DFT results

Ba3Si4P6 in P21/m, no. 11; HSE06+SOC; intrinsic S at 600 K -256 μV K⁻¹; intrinsic S at 900 K -258 μV K⁻¹
ZrPtAl in P-62m, no. 189; PBEsol+SOC; Drude plasma energy 2.8 eV; root mean square electron velocity on the Fermi surface 0.29 ×10⁶ m/s; ħω_ln 11 meV; Allen–Dynes root-mean-square phonon frequency ω2 15 meV; λ⟨(ħω)²⟩ 140 meV²; energy below which phonons contribute 50% of the EPC constant λ 11 meV
BaSrCa2Sb2O in I4mm, no. 107, T = 300 K; r2SCAN+rVV10; cubic anharmonic force as a percentage of the harmonic force at classical thermal displacements 16; 4ph percentage of the scattering rate of heat-carrying modes 8; percentage contribution of tunneling to thermal conductivity 3
PrCu3Fe4O12 in Im-3; r2SCAN+U; Pr phonon band center 137 cm^-1; Cu phonon band center 269 cm^-1; Fe phonon band center 247 cm^-1; O phonon band center 442 cm^-1
Cu(C4H4N2)(SCN) in P21, no. 4; r2SCAN and r2SCAN+rVV10 (remark: signs depend on the cell's orientation); electronic part of the linear electro-optic coefficient r32 -4.46 pm/V; electronic part of the linear electro-optic coefficient r22 3.83 pm/V; electronic part of the linear electro-optic coefficient r43 -3.38 pm/V; electronic part of the linear electro-optic coefficient r12 -1.07 pm/V; electronic part of the linear electro-optic coefficient r61 -0.65 pm/V; electronic part of the linear electro-optic coefficient r52 -0.63 pm/V
BaSr2Te3 in P-3m1, electrons; HSE06+SOC; maximum power factor per unit relaxation time (PF/τ) at room temperature 10 ×10¹⁰ W/(m K² s); maximum power factor per unit relaxation time (PF/τ) at 600 K 27 ×10¹⁰ W/(m K² s); maximum power factor per unit relaxation time (PF/τ) at 900 K 47 ×10¹⁰ W/(m K² s)
BaLaGaO4 in P212121; r2SCAN; stiffness matrix element C44 48.9 GPa; stiffness matrix element C55 59.9 GPa; stiffness matrix element C66 32.6 GPa
rock-salt HfC in Fm-3m; r2SCAN; temperature coefficient of resistivity at room temperature 0.51 % per K; electrical resistivity at 77 K 0.96 micro-ohm cm; current-weighted MFP at room temperature 25 nm; τ_Drude (300 K) 28 fs; electronic thermal conductivity κe at room temperature estimated using the Wiedemann-Franz law 56 W/(m K); Drude plasma energy 3.7 eV